ZnO, vacant Zn site complexed with Li substituting for Zn (Va_Zn–Li_Zn), charge -2, spin 1/2, about C1 symmetry, nucleus: Zn with 4 O at 1.93 to 1.99 Å, 3.48 Å from the atom with the most spin / PBEsol on HSE06 geometries (remark: the isotropic part lacks core polarization) / isotropic ⁶⁷Zn hyperfine coupling a: -3.21 MHz / axial ⁶⁷Zn hyperfine coupling b (A∥ = a + 2b): 0.17 MHz
monoclinic InGaZnO4 (#10), vacant Ga site complexed with Si substituting for Ga (Va_Ga–Si_Ga), Ga and Zn ordered in rows, charge -1, spin 1/2, about C1 symmetry, nucleus: Zn with 4 O at 1.91 to 2.01 Å, 2.27 Å from the atom with the most spin / PBEsol on HSE06 geometries (remark: this charge is never the stable one; the isotropic part lacks core polarization) / isotropic ⁶⁷Zn hyperfine coupling a: -23.2 MHz / axial ⁶⁷Zn hyperfine coupling b (A∥ = a + 2b): 6.76 MHz